Simulation summary

formula; system; functional; remark; result
gaseous MoCl3(OiPr); name: trichloro(isopropoxo)molybdenum; G0W0@ωB97X-D3(BJ)//ωB97X-D3(BJ); not checked against measurements; "ionization energy of occupied level 1, counted from the highest, degenerate levels grouped 8.5 eV; ionization energy of occupied level 2, counted from the highest, degenerate levels grouped 11.2 eV; ionization energy of occupied level 3, counted from the highest, degenerate levels grouped 11.4 eV; ionization energy of occupied level 4, counted from the highest, degenerate levels grouped 11.6 eV; ionization energy of occupied level 5, counted from the highest, degenerate levels grouped 11.6 eV; ionization energy of occupied level 6, counted from the highest, degenerate levels grouped 12.0 eV"
Hf₂Si₂O₅N₂ in non-crystalline form; reaction Hf-O + HBr → Hf-Br + H-O of one molecule with one Hf-O bond, at one 2.05 Å bond picked for a low transition state, with the attacked Hf bonded to 4 O and 1 N, and the leaving O to 1 Si and 1 Hf at an angle of 139° to the bond; PBE0-D3(BJ) on r2SCAN+rVV10 geometries; "the same calculation in r2SCAN+rVV10 missed its lab check on reaction energies; a learned potential made the glass; other bonds change too; the search is unsure in glasses with a metal; the molecule splits at another bond first; the attacked bond doesn't fully break"; reaction energy relative to the gas-phase molecule and the pristine glass (negative = exothermic) -1.32 eV